Relaxed structures from a DFT study of Al on Zn's site next to Cu on Zn's site in ZnO (P63mc)

They can include metastable forms, forms that only their symmetry keeps from distorting, and reference structures, such as a clean host or a free molecule. Many lattices were held, and may come from another functional. Learned potentials proposed many of the starting structures, and made any amorphous part.

A supercell with the defect (1 Al, 1 Cu, 70 O and 68 Zn atoms, charge +1, net moment 1 μB), relaxed in HSE06:
140
Lattice="0 11.2078 -5.2115 8.0885 -8.4059 -5.2115 -8.0885 -8.4059 -5.2115" pbc="T T T"
O -0.016 -9.314 -13.657
O -0.147 -3.822 -13.592
Zn 0.004 -7.465 -13.031
Al -1.622 -4.671 -13.036
Zn 1.612 -4.696 -13.013
Zn -3.23 -1.865 -13.032
Zn -0.029 -1.864 -13.015
Zn 3.229 -1.87 -13.025
O -1.63 -4.675 -11.264
O -1.624 -10.274 -11.055
O -3.226 -7.455 -11.06
O -0.009 -7.472 -11.063
O 3.241 -7.487 -11.052
O -3.244 -1.873 -11.065
O -4.852 0.932 -11.059
O -1.628 0.947 -11.057
O 1.608 0.933 -11.058
O 0 -13.089 -11.03
O 1.612 -10.276 -11.049
O 1.614 -4.72 -11.028
O 3.213 -1.878 -11.045
O -0.05 -1.847 -11.031
O 4.855 0.933 -11.036
Zn -0.004 -14.949 -10.436
Zn -1.619 -12.135 -10.433
Zn 1.623 -12.142 -10.426
Zn -0.007 -9.343 -10.428
Zn 1.623 -6.585 -10.405
Zn -1.609 -6.516 -10.447
Zn -3.215 -3.736 -10.447
Cu 0.112 -3.669 -10.433
Zn 3.24 -3.747 -10.417
Zn -4.861 -0.935 -10.425
Zn -1.66 -0.903 -10.406
Zn 1.604 -0.926 -10.42
Zn 4.841 -0.945 -10.429
Zn -6.464 1.861 -10.433
Zn -3.243 1.883 -10.429
Zn -0.007 1.874 -10.426
Zn 3.223 1.861 -10.434
Zn 6.466 1.87 -10.446
O -3.235 -9.329 -8.451
O -0.005 -9.34 -8.451
O -1.608 -6.511 -8.481
O -3.21 -3.737 -8.481
O 0.032 -3.713 -8.519
O 3.244 1.877 -8.453
O 1.647 4.673 -8.451
O 1.587 -12.175 -8.437
O -1.624 -12.148 -8.45
O 3.229 -9.354 -8.438
O -4.85 -6.531 -8.444
O 1.621 -6.544 -8.434
O 4.85 -6.541 -8.437
O -6.466 -3.729 -8.441
O 3.248 -3.726 -8.44
O 6.477 -3.738 -8.438
O -4.857 -0.936 -8.448
O -1.624 -0.923 -8.436
O 1.624 -0.922 -8.447
O 4.866 -0.902 -8.447
O -6.479 1.867 -8.449
O -3.242 1.876 -8.449
O 0.002 1.877 -8.448
O 6.472 2.043 -8.403
O 5.004 4.586 -8.402
O -4.893 4.663 -8.436
O -1.62 4.672 -8.45
Zn -4.846 -10.28 -7.828
Zn -1.624 -10.268 -7.822
Zn 1.605 -10.286 -7.827
Zn 4.853 -10.281 -7.817
Zn -3.224 -7.457 -7.828
Zn -0.007 -7.471 -7.823
Zn 3.237 -7.484 -7.812
Zn -4.838 -4.659 -7.826
Zn -1.589 -4.65 -7.836
Zn 1.632 -4.669 -7.83
Zn 4.859 -4.673 -7.813
Zn -6.48 -1.859 -7.819
Zn -3.239 -1.87 -7.82
Zn 3.242 -1.854 -7.821
Zn 6.467 -1.87 -7.822
Zn 0.002 -1.849 -7.825
Zn -4.849 0.93 -7.819
Zn -1.62 0.95 -7.812
Zn 1.615 0.944 -7.817
Zn 4.845 0.948 -7.816
Zn -3.242 3.742 -7.822
Zn 0.007 3.746 -7.823
Zn 3.238 3.729 -7.816
Zn -1.619 6.536 -7.814
Zn 1.616 6.54 -7.816
O -1.604 -4.661 -5.864
O 1.615 -4.663 -5.854
O -6.479 -7.468 -5.82
O -3.236 -7.457 -5.847
O -0.002 -7.466 -5.846
O 3.243 -7.47 -5.822
O 6.473 -7.473 -5.838
O -4.848 -4.665 -5.843
O 4.852 -4.681 -5.823
O -3.232 -1.875 -5.843
O 0.003 -1.867 -5.85
O 3.239 -1.86 -5.841
O -1.614 0.937 -5.832
O 1.623 0.939 -5.839
O -3.238 3.733 -5.841
O 0.007 3.739 -5.843
O 3.249 3.742 -5.848
O -1.627 6.533 -5.835
O 1.611 6.538 -5.839
O -0.011 9.343 -5.822
Zn -4.851 -6.531 -5.214
Zn -1.616 -6.527 -5.218
Zn 1.613 -6.53 -5.224
Zn 4.858 -6.543 -5.234
Zn -3.225 -3.74 -5.214
Zn 0.004 -3.728 -5.207
Zn 3.23 -3.728 -5.225
Zn -4.849 -0.948 -5.21
Zn -1.616 -0.935 -5.217
Zn 1.617 -0.929 -5.212
Zn 4.854 -0.922 -5.217
Zn -3.236 1.864 -5.21
Zn 0.004 1.872 -5.21
Zn 3.235 1.872 -5.209
Zn -1.615 4.661 -5.211
Zn 1.623 4.67 -5.21
Zn -0.008 7.464 -5.217
O 3.249 -3.758 -3.241
O -3.244 -3.745 -3.231
O 0 -3.736 -3.229
O -1.619 -0.939 -3.231
O 1.62 -0.937 -3.228
O 0.007 1.869 -3.226
Zn 0.001 -1.867 -2.602
Zn -1.614 0.932 -2.622
Zn 1.626 0.934 -2.602
Zn 0.009 3.735 -2.6
